{"formula": "C2H4 on the 0.25 ML fcc-O (2×2) precovered Ir(111) surface", "case": "coverage 0.98 per nm², intact", "xc": "rev-vdW-DF2", "shortest C-Ir bond length between adsorbate and surface [angstrom]": 2.21}